Relaxed structures from a DFT study of W on Si's site at the Si core of the basal 90° Shockley partial in SiC (P63mc)

They can include metastable forms and reference structures, such as a clean host or a free molecule. Learned potentials proposed many of the starting structures, and made any amorphous part.

The defect in the dipole's cell (C448Si447W, net moment 2 μB), relaxed in r2SCAN:
896
Lattice="19.5527 -20.1928 -1.5565 17.7566 20.1928 1.5522 0 0 12.3107" pbc="T T T"
Si 8.973 -2.387 -0.185
C 8.888 -5.505 -0.063
C 17.59 -17.961 -0.013
Si 19.379 -17.34 -0.009
C 19.46 -15.447 -0.01
Si 15.947 -14.788 -0.01
Si 21.248 -14.823 -0.012
C 15.974 -12.9 -0.011
C 21.285 -12.921 -0.014
Si 14.207 -12.274 -0.011
Si 19.513 -12.288 -0.012
Si 24.853 -12.31 -0.02
C 14.203 -10.401 -0.012
C 19.518 -10.397 -0.012
C 24.864 -10.398 -0.015
Si 12.427 -9.791 -0.013
Si 17.74 -9.766 -0.011
Si 23.079 -9.761 -0.013
Si 28.432 -9.757 -0.016
C 12.408 -7.917 -0.019
C 17.714 -7.874 -0.011
C 23.065 -7.853 -0.011
C 28.441 -7.824 -0.01
Si 8.882 -7.355 -0.035
Si 14.167 -7.283 -0.012
Si 19.482 -7.243 -0.01
Si 24.844 -7.21 -0.011
Si 30.236 -7.2 -0.018
C 14.125 -5.406 -0.009
C 19.425 -5.353 -0.009
C 24.801 -5.308 -0.009
C 30.264 -5.282 -0.024
Si 10.642 -4.888 -0.019
Si 5.41 -4.814 -0.021
Si 15.868 -4.749 -0.007
Si 21.188 -4.71 -0.011
Si 26.583 -4.65 -0.005
Si 32.09 -4.682 -0.015
C 10.651 -3.056 -0.009
C 5.494 -2.927 -0.019
C 15.767 -2.857 0
C 21.068 -2.814 -0.015
C 26.436 -2.757 -0.03
C 32.199 -2.779 -0.028
Si 13.984 -2.254 0.003
Si 3.794 -2.238 0.01
Si 19.253 -2.199 -0.007
Si 24.58 -2.125 -0.016
Si 30.423 -2.088 -0.037
C 13.781 -0.366 0.027
C 19.048 -0.313 -0.003
C 36.023 -0.301 -0.006
C 4.06 -0.346 0.071
Si 5.936 0.243 0.122
Si 11.989 0.229 0.07
Si 27.196 0.502 0.396
Si 9.406 0.205 1.201
C 8.072 -3.029 1.363
Si 25.087 0.505 1.415
C 8.969 2.096 1.413
C 20.24 -17.979 1.534
C 22.124 -15.465 1.529
C 16.814 -15.427 1.528
Si 23.923 -14.851 1.521
Si 18.59 -14.806 1.528
C 13.328 -12.879 1.529
C 18.625 -12.911 1.527
C 23.955 -12.939 1.521
Si 16.858 -12.279 1.527
Si 22.179 -12.297 1.525
C 11.548 -10.411 1.527
C 16.858 -10.397 1.527
C 22.188 -10.398 1.527
C 27.539 -10.406 1.521
Si 9.771 -9.809 1.524
Si 15.082 -9.776 1.527
Si 20.405 -9.764 1.528
Si 25.76 -9.754 1.524
C 9.763 -7.944 1.511
C 15.059 -7.893 1.526
C 20.383 -7.865 1.529
C 25.759 -7.829 1.528
Si 11.527 -7.326 1.526
Si 16.819 -7.257 1.529
Si 22.157 -7.231 1.528
Si 27.547 -7.179 1.532
C 6.257 -5.458 1.516
C 11.506 -5.465 1.529
C 16.765 -5.372 1.531
C 22.103 -5.337 1.53
C 27.547 -5.232 1.542
Si 8.029 -4.878 1.457
Si 13.238 -4.787 1.529
Si 18.517 -4.727 1.531
Si 23.874 -4.685 1.531
Si 29.406 -4.63 1.531
C 2.894 -2.872 1.541
C 13.164 -2.896 1.541
C 18.402 -2.834 1.533
C 23.745 -2.789 1.532
C 29.588 -2.741 1.531
Si 6.374 -2.359 1.526
Si 11.394 -2.311 1.526
Si 16.602 -2.217 1.541
Si 21.915 -2.179 1.531
Si 33.137 -2.167 1.527
C 21.683 -0.295 1.529
C 33.379 -0.274 1.502
Si 19.886 0.327 1.539
Si 35.176 0.34 1.525
Si 29.989 0.434 1.531
C 14.38 2.179 1.55
C 19.722 2.22 1.542
Si 5.186 2.797 1.544
Si 10.753 2.759 1.515
Si 16.152 2.822 1.545
Si 21.467 2.863 1.54
Si 31.879 2.91 1.545
C 5.252 4.698 1.535
C 10.688 4.662 1.53
C 16.067 4.713 1.542
C 21.395 4.747 1.546
C 31.932 4.791 1.544
Si 7.059 5.309 1.508
Si 12.47 5.318 1.539
Si 17.837 5.355 1.543
Si 28.427 5.456 1.549
C 7.078 7.232 1.526
C 12.444 7.229 1.54
C 17.798 7.251 1.543
C 23.119 7.279 1.548
C 28.426 7.321 1.544
Si 10.655 7.857 1.537
Si 16.013 7.871 1.543
Si 21.342 7.885 1.545
Si 26.651 7.913 1.549
C 10.658 9.776 1.541
C 16.007 9.766 1.543
C 21.329 9.763 1.543
C 26.643 9.774 1.539
Si 14.23 10.405 1.543
Si 19.559 10.395 1.543
Si 24.867 10.381 1.54
C 24.865 12.248 1.535
C 14.253 12.311 1.546
C 19.573 12.286 1.544
Si 16.042 12.931 1.546
Si 21.348 12.897 1.542
C 16.1 14.825 1.548
C 21.391 14.779 1.543
Si 17.896 15.45 1.549
W 27.585 -2.146 1.573
C 11.154 -0.42 1.592
C 1.352 -0.316 1.551
C 16.386 -0.331 1.558
Si 3.158 0.303 1.568
Si 14.566 0.285 1.582
C 3.359 2.195 1.551
C 30.113 2.316 1.56
C 24.919 2.366 1.554
Si 26.67 2.979 1.604
C 26.667 4.839 1.575
Si 23.148 5.399 1.552
C 18.014 17.346 1.555
Si 16.268 17.996 1.551
C 6.748 -0.523 1.758
C 28.259 -0.166 1.751
C 8.279 -0.527 2.471
Si 8.808 -2.358 2.905
Si 8.881 -7.342 3.046
C 8.877 -5.481 3.02
Si 10.616 -4.832 3.049
C 24.388 -0.244 3.01
C 30.856 -0.227 3.03
Si 7.944 2.72 2.971
C 7.956 4.644 3.026
C 17.586 -17.961 3.068
Si 19.375 -17.339 3.071
C 19.458 -15.447 3.068
Si 15.955 -14.779 3.068
Si 21.245 -14.822 3.066
C 15.979 -12.895 3.067
C 21.283 -12.921 3.065
Si 14.209 -12.276 3.069
Si 19.512 -12.288 3.067
Si 24.856 -12.311 3.057
C 14.206 -10.403 3.067
C 19.518 -10.397 3.067
C 24.865 -10.398 3.062
Si 12.43 -9.795 3.065
Si 17.739 -9.767 3.067
Si 23.08 -9.76 3.065
Si 28.432 -9.756 3.062
C 12.415 -7.927 3.06
C 17.714 -7.875 3.068
C 23.067 -7.852 3.067
C 28.441 -7.823 3.071
Si 14.169 -7.284 3.063
Si 19.481 -7.244 3.068
Si 24.847 -7.208 3.068
Si 30.236 -7.199 3.074
C 14.128 -5.407 3.064
C 19.424 -5.355 3.07
C 24.807 -5.304 3.07
C 30.266 -5.282 3.084
Si 5.411 -4.819 3.065
Si 15.867 -4.747 3.07
Si 21.186 -4.712 3.07
Si 32.096 -4.688 3.076
Si 26.59 -4.646 3.099
C 5.499 -2.941 3.073
C 10.574 -2.937 3.056
C 15.764 -2.853 3.077
C 21.062 -2.819 3.072
C 32.218 -2.795 3.089
Si 3.789 -2.248 3.08
Si 13.974 -2.247 3.085
Si 19.25 -2.2 3.074
Si 24.612 -2.125 3.065
Si 30.461 -2.087 3.074
C 13.696 -0.365 3.14
C 3.977 -0.35 3.11
C 19.038 -0.316 3.073
C 36.013 -0.3 3.077
Si 5.769 0.241 3.146
Si 0.513 0.322 3.094
Si 17.241 0.311 3.085
Si 22.541 0.358 3.051
Si 32.592 0.372 3.059
C 6.072 2.132 3.067
C 11.662 2.121 3.086
C 17.067 2.205 3.082
C 22.352 2.245 3.082
C 32.727 2.265 3.079
Si 2.494 2.831 3.093
Si 13.452 2.784 3.089
Si 18.823 2.843 3.079
Si 24.073 2.921 3.1
Si 34.498 2.876 3.078
Si 29.29 3.007 3.096
C 13.377 4.683 3.08
C 18.74 4.73 3.081
C 24.032 4.794 3.1
C 29.305 4.857 3.085
Si 9.76 5.281 3.064
Si 15.157 5.336 3.082
Si 20.5 5.372 3.083
Si 25.784 5.44 3.107
Si 31.076 5.441 3.083
C 9.759 7.211 3.074
C 15.122 7.24 3.082
C 20.463 7.261 3.083
C 25.77 7.307 3.091
Si 7.979 7.865 3.068
Si 13.333 7.863 3.081
Si 18.683 7.878 3.082
Si 23.994 7.9 3.086
Si 29.31 7.918 3.083
C 13.332 9.77 3.082
C 18.672 9.765 3.082
C 23.983 9.767 3.08
Si 11.554 10.423 3.08
Si 16.899 10.4 3.082
Si 22.211 10.388 3.081
C 11.569 12.348 3.084
C 16.92 12.298 3.084
C 22.217 12.268 3.08
Si 18.701 12.918 3.084
Si 23.99 12.866 3.074
Si 13.368 12.956 3.083
C 18.757 14.808 3.086
C 13.415 14.857 3.084
Si 20.542 15.427 3.084
Si 15.228 15.47 3.087
C 15.344 17.368 3.088
Si 18.919 17.98 3.095
C 26.453 -2.739 3.172
Si 11.818 0.22 3.187
C 27.539 2.385 3.157
Si 27.906 0.577 3.454
Si 8.341 0.214 4.293
C 8.059 -3.008 4.496
Si 29.992 0.549 4.484
C 8.797 2.083 4.502
C 20.238 -17.977 4.608
C 22.123 -15.464 4.604
C 16.809 -15.433 4.607
Si 18.588 -14.809 4.608
Si 23.922 -14.849 4.596
C 13.323 -12.888 4.608
C 18.624 -12.913 4.606
C 23.954 -12.937 4.596
Si 16.857 -12.28 4.607
Si 22.179 -12.296 4.602
C 11.549 -10.411 4.604
C 16.858 -10.397 4.607
C 22.188 -10.396 4.605
C 27.539 -10.407 4.598
Si 9.772 -9.81 4.599
Si 15.082 -9.774 4.605
Si 20.406 -9.763 4.605
Si 25.759 -9.754 4.602
C 9.764 -7.947 4.584
C 15.058 -7.891 4.604
C 20.386 -7.863 4.607
C 25.757 -7.831 4.606
Si 11.525 -7.324 4.59
Si 16.818 -7.257 4.607
Si 22.161 -7.227 4.607
Si 27.543 -7.181 4.614
C 6.258 -5.464 4.597
C 11.504 -5.459 4.582
C 16.764 -5.372 4.609
C 22.11 -5.331 4.609
C 27.533 -5.25 4.629
Si 8.021 -4.869 4.556
Si 13.244 -4.798 4.603
Si 18.517 -4.727 4.61
Si 23.883 -4.674 4.61
Si 29.338 -4.599 4.603
C 2.897 -2.866 4.621
C 13.178 -2.918 4.612
C 18.4 -2.835 4.613
C 23.764 -2.774 4.614
C 29.337 -2.622 4.594
Si 11.412 -2.364 4.626
Si 6.379 -2.299 4.608
Si 16.603 -2.217 4.617
Si 21.921 -2.176 4.61
Si 33.15 -2.169 4.615
C 1.368 -0.317 4.642
C 16.4 -0.331 4.624
C 21.681 -0.295 4.583
C 33.382 -0.277 4.614
Si 14.591 0.288 4.64
Si 19.883 0.327 4.603
Si 35.175 0.34 4.621
Si 25.116 0.385 4.599
C 3.373 2.189 4.635
C 14.396 2.181 4.623
C 19.717 2.22 4.617
C 24.961 2.282 4.633
C 30.153 2.399 4.627
Si 10.683 2.686 4.598
Si 5.206 2.783 4.628
Si 16.159 2.825 4.621
Si 21.461 2.864 4.618
Si 31.903 2.943 4.62
C 10.655 4.621 4.609
C 5.259 4.688 4.615
C 16.071 4.715 4.62
C 21.393 4.749 4.621
C 31.946 4.814 4.62
Si 7.066 5.296 4.587
Si 12.452 5.298 4.616
Si 17.84 5.357 4.62
Si 23.141 5.412 4.627
Si 28.428 5.449 4.633
C 7.081 7.224 4.603
C 12.436 7.218 4.617
C 17.799 7.252 4.621
C 23.115 7.287 4.624
C 28.426 7.316 4.624
Si 10.653 7.858 4.614
Si 16.014 7.871 4.62
Si 21.34 7.888 4.622
Si 26.651 7.912 4.627
C 10.657 9.777 4.617
C 16.007 9.767 4.62
C 21.327 9.765 4.62
C 26.643 9.772 4.616
Si 14.23 10.407 4.62
Si 19.557 10.395 4.621
Si 24.868 10.382 4.617
C 14.252 12.314 4.622
C 19.572 12.286 4.622
C 24.866 12.253 4.612
Si 16.042 12.932 4.623
Si 21.347 12.896 4.62
C 16.099 14.826 4.625
C 21.39 14.778 4.621
Si 17.896 15.452 4.626
C 18.013 17.35 4.633
Si 16.265 17.997 4.631
Si 27.362 -2.057 4.687
C 6.596 -0.403 4.687
Si 3.186 0.298 4.667
Si 26.673 2.974 4.678
C 26.664 4.834 4.652
C 11.023 -0.534 4.836
C 26.896 -0.228 4.791
C 9.482 -0.555 5.513
Si 8.973 -2.387 5.97
C 17.587 -17.963 6.143
Si 19.377 -17.341 6.147
C 19.459 -15.448 6.145
Si 15.942 -14.794 6.145
Si 21.247 -14.824 6.144
C 15.971 -12.904 6.145
C 21.284 -12.921 6.142
Si 14.206 -12.275 6.145
Si 19.513 -12.288 6.144
Si 24.854 -12.31 6.135
C 14.203 -10.401 6.143
C 19.518 -10.396 6.144
C 24.864 -10.398 6.14
Si 12.427 -9.791 6.142
Si 17.74 -9.766 6.145
Si 23.082 -9.757 6.143
Si 28.433 -9.76 6.139
C 12.408 -7.917 6.137
C 17.715 -7.874 6.145
C 23.071 -7.845 6.145
C 28.442 -7.832 6.145
Si 8.881 -7.355 6.121
Si 14.167 -7.283 6.143
Si 19.483 -7.243 6.146
Si 24.853 -7.199 6.146
Si 30.235 -7.202 6.136
C 8.888 -5.505 6.092
C 14.124 -5.406 6.146
C 19.425 -5.353 6.148
C 30.26 -5.284 6.131
Si 10.642 -4.888 6.136
Si 5.41 -4.814 6.134
Si 15.867 -4.749 6.149
Si 21.188 -4.709 6.147
Si 32.084 -4.686 6.142
C 10.651 -3.056 6.146
C 5.494 -2.927 6.136
C 21.064 -2.814 6.149
C 32.17 -2.78 6.138
Si 30.379 -2.103 6.125
C 24.231 -0.263 6.103
C 30.657 -0.213 6.086
Si 22.485 0.349 6.129
Si 32.51 0.374 6.128
C 11.688 2.122 6.141
Si 7.955 2.724 6.09
C 7.96 4.647 6.125
Si 9.76 5.285 6.144
Si 7.979 7.865 6.145
C 24.822 -5.285 6.15
Si 26.614 -4.618 6.186
C 15.766 -2.857 6.155
Si 13.983 -2.254 6.158
Si 3.795 -2.239 6.166
Si 19.25 -2.199 6.152
Si 24.626 -2.118 6.167
C 13.781 -0.366 6.182
C 4.061 -0.346 6.227
C 19.047 -0.313 6.154
C 36.024 -0.302 6.153
Si 11.989 0.23 6.226
Si 0.509 0.323 6.169
Si 17.235 0.311 6.167
C 6.103 2.141 6.183
C 17.065 2.204 6.163
C 22.345 2.244 6.152
C 32.707 2.26 6.158
C 27.519 2.353 6.229
Si 2.491 2.834 6.167
Si 13.464 2.796 6.153
Si 18.823 2.841 6.159
Si 24.067 2.93 6.155
Si 29.273 2.949 6.178
Si 34.489 2.87 6.16
C 13.382 4.69 6.155
C 18.74 4.728 6.16
C 24.029 4.799 6.16
C 29.295 4.822 6.171
Si 15.16 5.34 6.156
Si 20.501 5.371 6.161
Si 25.783 5.441 6.183
Si 31.066 5.427 6.161
C 9.76 7.213 6.151
C 15.124 7.241 6.158
C 20.463 7.26 6.161
C 25.769 7.308 6.169
Si 13.334 7.862 6.155
Si 18.683 7.877 6.16
Si 23.994 7.9 6.164
Si 29.31 7.92 6.161
C 13.334 9.767 6.157
C 18.672 9.764 6.16
C 23.983 9.767 6.157
Si 11.556 10.418 6.157
Si 16.899 10.4 6.16
Si 22.211 10.388 6.159
C 11.575 12.336 6.161
C 16.92 12.298 6.162
C 22.217 12.268 6.158
Si 18.701 12.918 6.161
Si 23.991 12.864 6.153
Si 13.371 12.951 6.163
C 18.757 14.809 6.164
C 13.422 14.85 6.168
Si 20.542 15.429 6.163
Si 15.231 15.468 6.167
C 15.352 17.365 6.173
Si 18.921 17.98 6.175
C 26.557 -2.684 6.255
Si 5.936 0.243 6.278
Si 27.172 0.538 6.526
Si 9.405 0.205 7.357
C 8.073 -3.029 7.518
Si 8.029 -4.878 7.612
Si 25.079 0.53 7.56
C 8.969 2.096 7.568
C 20.239 -17.979 7.688
C 22.124 -15.466 7.684
C 16.81 -15.431 7.683
Si 23.923 -14.851 7.676
Si 18.588 -14.808 7.683
C 13.326 -12.882 7.684
C 18.624 -12.912 7.682
C 23.955 -12.939 7.676
Si 16.857 -12.281 7.682
Si 22.179 -12.296 7.68
C 11.548 -10.411 7.682
C 16.858 -10.398 7.682
C 22.189 -10.395 7.681
C 27.539 -10.408 7.676
Si 9.771 -9.809 7.68
Si 15.082 -9.776 7.682
Si 20.406 -9.763 7.683
Si 25.759 -9.754 7.679
C 9.763 -7.944 7.667
C 15.058 -7.894 7.681
C 20.386 -7.863 7.684
C 25.759 -7.832 7.683
Si 11.527 -7.326 7.681
Si 16.818 -7.257 7.684
Si 22.161 -7.227 7.684
Si 27.548 -7.189 7.687
C 6.257 -5.458 7.671
C 11.506 -5.465 7.684
C 16.764 -5.372 7.687
C 22.109 -5.332 7.685
C 27.555 -5.269 7.698
Si 13.237 -4.787 7.685
Si 18.516 -4.727 7.686
Si 23.882 -4.677 7.687
Si 29.384 -4.654 7.686
C 2.896 -2.872 7.697
C 13.164 -2.896 7.696
C 18.397 -2.834 7.689
C 23.761 -2.784 7.688
C 29.456 -2.757 7.686
Si 6.375 -2.359 7.681
Si 11.393 -2.311 7.681
Si 16.599 -2.217 7.696
Si 21.923 -2.177 7.687
Si 33.123 -2.171 7.682
C 11.154 -0.42 7.747
C 1.354 -0.317 7.707
C 16.385 -0.331 7.714
C 21.687 -0.294 7.686
C 33.371 -0.279 7.659
Si 3.159 0.303 7.723
Si 14.566 0.285 7.738
Si 19.888 0.328 7.696
Si 35.172 0.338 7.681
Si 29.934 0.397 7.682
C 3.359 2.194 7.706
C 14.38 2.179 7.705
C 19.723 2.22 7.697
C 30.088 2.29 7.716
C 24.913 2.382 7.708
Si 5.186 2.797 7.699
Si 10.752 2.759 7.67
Si 16.152 2.822 7.701
Si 21.468 2.863 7.696
Si 31.864 2.896 7.701
C 5.252 4.698 7.69
C 10.688 4.662 7.685
C 16.067 4.713 7.698
C 21.396 4.747 7.701
C 26.666 4.844 7.731
C 31.924 4.781 7.699
Si 7.059 5.309 7.663
Si 12.47 5.317 7.694
Si 17.838 5.355 7.698
Si 23.147 5.401 7.707
Si 28.427 5.458 7.705
C 7.079 7.231 7.681
C 12.444 7.228 7.695
C 17.798 7.251 7.698
C 23.119 7.28 7.703
C 28.426 7.322 7.699
Si 10.655 7.856 7.692
Si 16.013 7.871 7.698
Si 21.342 7.885 7.7
Si 26.651 7.914 7.705
C 10.658 9.775 7.696
C 16.007 9.765 7.699
C 21.329 9.763 7.698
C 26.643 9.775 7.694
Si 14.23 10.404 7.698
Si 19.559 10.395 7.699
Si 24.867 10.381 7.696
C 24.865 12.248 7.69
C 14.253 12.31 7.701
C 19.573 12.286 7.699
Si 16.042 12.93 7.701
Si 21.348 12.897 7.697
C 16.1 14.824 7.705
C 21.392 14.779 7.698
Si 17.897 15.45 7.705
C 18.015 17.346 7.712
Si 16.268 17.996 7.71
Si 27.66 -2.091 7.757
Si 26.665 2.988 7.761
C 6.748 -0.523 7.913
C 28.161 -0.238 7.892
C 8.279 -0.527 8.627
Si 8.808 -2.358 9.061
Si 7.944 2.72 9.127
C 17.585 -17.962 9.221
Si 19.375 -17.34 9.224
C 19.457 -15.447 9.222
Si 15.953 -14.78 9.223
Si 21.245 -14.822 9.221
C 15.978 -12.896 9.223
C 21.283 -12.921 9.219
Si 14.209 -12.277 9.224
Si 19.512 -12.288 9.221
Si 24.856 -12.312 9.212
C 14.205 -10.404 9.222
C 19.518 -10.396 9.221
C 24.865 -10.4 9.218
Si 12.43 -9.796 9.22
Si 17.739 -9.767 9.222
Si 23.082 -9.758 9.22
Si 28.433 -9.76 9.217
C 12.415 -7.927 9.215
C 17.714 -7.875 9.222
C 23.071 -7.847 9.222
C 28.442 -7.833 9.225
Si 8.881 -7.342 9.201
Si 14.169 -7.284 9.218
Si 19.482 -7.243 9.223
Si 24.854 -7.201 9.222
Si 30.235 -7.203 9.229
C 8.877 -5.481 9.175
C 14.127 -5.407 9.219
C 19.424 -5.354 9.224
C 24.824 -5.29 9.222
C 30.262 -5.285 9.238
Si 5.411 -4.819 9.22
Si 10.616 -4.832 9.205
Si 15.867 -4.747 9.226
Si 21.186 -4.711 9.223
Si 32.09 -4.694 9.229
Si 26.616 -4.624 9.222
C 5.5 -2.941 9.228
C 10.574 -2.937 9.211
C 15.762 -2.853 9.233
C 21.059 -2.819 9.22
C 32.188 -2.799 9.234
C 26.563 -2.692 9.21
Si 3.79 -2.248 9.236
Si 13.974 -2.247 9.241
Si 19.248 -2.2 9.226
Si 24.667 -2.123 9.194
Si 30.415 -2.108 9.226
C 19.039 -0.316 9.227
C 36.013 -0.301 9.23
C 24.408 -0.24 9.158
C 30.827 -0.246 9.172
Si 0.514 0.322 9.248
Si 17.241 0.311 9.241
Si 22.55 0.358 9.205
Si 32.573 0.363 9.208
C 6.072 2.132 9.222
C 11.661 2.121 9.241
C 17.068 2.205 9.237
C 22.354 2.244 9.237
C 32.717 2.258 9.233
Si 2.494 2.831 9.248
Si 13.452 2.784 9.245
Si 18.823 2.843 9.234
Si 34.492 2.872 9.233
C 7.956 4.643 9.181
C 13.377 4.683 9.235
C 18.74 4.73 9.236
C 29.302 4.852 9.239
Si 9.76 5.281 9.22
Si 15.157 5.336 9.237
Si 20.501 5.372 9.238
Si 31.072 5.437 9.238
C 9.759 7.21 9.229
C 15.122 7.24 9.237
C 20.463 7.261 9.238
C 25.77 7.308 9.248
Si 7.979 7.864 9.224
Si 13.333 7.862 9.236
Si 18.683 7.877 9.237
Si 23.994 7.9 9.242
Si 29.31 7.918 9.239
C 13.332 9.769 9.237
C 18.673 9.764 9.237
C 23.983 9.767 9.236
Si 11.554 10.422 9.235
Si 16.899 10.399 9.237
Si 22.211 10.388 9.236
C 11.569 12.347 9.239
C 16.92 12.297 9.239
C 22.217 12.268 9.235
Si 18.702 12.917 9.239
Si 23.99 12.866 9.229
Si 13.368 12.954 9.238
C 18.757 14.807 9.242
C 13.414 14.854 9.24
Si 20.543 15.426 9.24
Si 15.226 15.469 9.242
C 15.335 17.367 9.244
C 13.695 -0.365 9.295
C 3.978 -0.35 9.265
Si 5.77 0.24 9.301
Si 11.818 0.22 9.342
C 27.531 2.374 9.307
Si 24.072 2.926 9.258
Si 29.281 3 9.251
C 24.031 4.797 9.257
Si 25.784 5.441 9.265
Si 18.921 17.979 9.25
Si 27.883 0.562 9.604
Si 8.341 0.214 10.448
Si 29.983 0.545 10.633
C 9.764 -7.947 10.74
Si 11.525 -7.324 10.745
C 11.504 -5.459 10.737
Si 8.021 -4.869 10.711
C 8.059 -3.008 10.651
C 23.764 -2.774 10.734
Si 21.923 -2.176 10.749
C 21.685 -0.295 10.735
C 8.797 2.082 10.658
Si 7.066 5.296 10.743
C 20.238 -17.977 10.762
C 22.123 -15.463 10.758
C 16.811 -15.431 10.762
Si 18.589 -14.808 10.762
Si 23.922 -14.849 10.752
C 13.323 -12.888 10.763
C 18.625 -12.912 10.761
C 23.954 -12.938 10.752
Si 16.858 -12.279 10.762
Si 22.179 -12.296 10.757
C 11.549 -10.411 10.759
C 16.858 -10.397 10.761
C 22.188 -10.397 10.758
C 27.539 -10.407 10.754
Si 9.772 -9.81 10.754
Si 15.082 -9.774 10.76
Si 20.406 -9.763 10.76
Si 25.759 -9.755 10.756
C 15.058 -7.891 10.759
C 20.385 -7.863 10.761
C 25.757 -7.833 10.761
Si 16.818 -7.257 10.761
Si 22.161 -7.228 10.761
Si 27.543 -7.184 10.762
C 6.258 -5.464 10.752
C 16.764 -5.372 10.764
C 22.109 -5.331 10.76
C 27.532 -5.255 10.768
Si 13.244 -4.798 10.759
Si 18.516 -4.727 10.764
Si 23.883 -4.676 10.755
Si 29.338 -4.601 10.766
C 2.897 -2.866 10.776
C 13.178 -2.918 10.768
C 18.4 -2.835 10.767
C 29.336 -2.626 10.768
Si 11.412 -2.364 10.781
Si 6.379 -2.3 10.764
Si 16.603 -2.217 10.772
Si 33.149 -2.17 10.758
Si 27.355 -2.07 10.801
C 6.596 -0.403 10.843
C 1.368 -0.317 10.796
C 16.4 -0.331 10.779
C 33.378 -0.278 10.759
Si 3.186 0.298 10.822
Si 14.591 0.287 10.795
Si 19.885 0.327 10.757
Si 35.173 0.34 10.771
Si 25.121 0.384 10.758
C 3.373 2.189 10.79
C 14.396 2.181 10.778
C 19.718 2.219 10.772
C 24.96 2.281 10.789
C 30.148 2.395 10.778
Si 10.683 2.686 10.754
Si 5.206 2.783 10.783
Si 16.159 2.825 10.776
Si 21.462 2.863 10.773
Si 31.899 2.94 10.775
Si 26.673 2.966 10.837
C 10.655 4.621 10.765
C 5.259 4.688 10.77
C 16.071 4.715 10.775
C 21.393 4.749 10.777
C 26.665 4.829 10.807
C 31.945 4.811 10.775
Si 12.453 5.298 10.771
Si 17.84 5.356 10.775
Si 23.142 5.411 10.785
Si 28.427 5.446 10.789
C 7.081 7.223 10.759
C 12.436 7.217 10.773
C 17.799 7.251 10.776
C 23.115 7.286 10.781
C 28.426 7.314 10.78
Si 10.653 7.857 10.769
Si 16.014 7.871 10.775
Si 21.34 7.888 10.778
Si 26.651 7.911 10.783
C 10.658 9.775 10.773
C 16.007 9.766 10.776
C 21.328 9.765 10.776
C 26.643 9.772 10.772
Si 14.23 10.406 10.775
Si 19.558 10.395 10.776
Si 24.868 10.382 10.773
C 14.252 12.313 10.777
C 19.572 12.285 10.777
C 24.866 12.253 10.767
Si 16.042 12.931 10.778
Si 21.347 12.896 10.775
C 16.1 14.825 10.779
C 21.391 14.777 10.777
Si 17.897 15.451 10.781
C 18.013 17.349 10.786
Si 16.265 17.996 10.783
C 11.023 -0.534 10.991
C 26.896 -0.24 10.956
C 9.482 -0.555 11.668
C 30.678 -0.2 12.233
Si 7.955 2.724 12.245
C 24.229 -0.263 12.258
Si 0.509 0.324 12.322
Si 17.235 0.311 12.321
Si 22.484 0.35 12.285
Si 32.521 0.379 12.278
C 6.103 2.141 12.339
C 11.688 2.122 12.297
C 17.065 2.204 12.318
C 22.345 2.244 12.309
C 32.713 2.264 12.311
Si 2.491 2.834 12.322
Si 13.464 2.796 12.308
Si 18.823 2.84 12.314
Si 24.069 2.924 12.314
Si 29.274 2.947 12.335
Si 34.493 2.872 12.313
C 7.96 4.647 12.28
C 13.382 4.69 12.311
C 18.74 4.728 12.315
C 24.03 4.795 12.317
C 29.296 4.82 12.325
Si 9.76 5.285 12.299
Si 15.16 5.34 12.312
Si 20.5 5.371 12.316
Si 25.784 5.437 12.339
Si 31.067 5.427 12.316
C 9.76 7.213 12.307
C 15.124 7.241 12.313
C 20.463 7.26 12.316
C 25.77 7.305 12.324
Si 7.979 7.865 12.301
Si 13.334 7.862 12.311
Si 18.683 7.877 12.315
Si 23.994 7.899 12.319
Si 29.31 7.919 12.316
C 13.334 9.767 12.313
C 18.672 9.764 12.315
C 23.983 9.767 12.313
Si 11.556 10.417 12.313
Si 16.899 10.4 12.315
Si 22.211 10.388 12.314
C 11.575 12.335 12.317
C 16.92 12.298 12.317
C 22.217 12.268 12.313
Si 18.701 12.918 12.316
Si 23.991 12.864 12.308
Si 13.371 12.951 12.318
C 13.422 14.85 12.32
C 18.757 14.809 12.319
Si 20.542 15.429 12.318
Si 15.231 15.468 12.319
C 15.351 17.365 12.32
Si 18.921 17.98 12.329
C 27.52 2.34 12.385
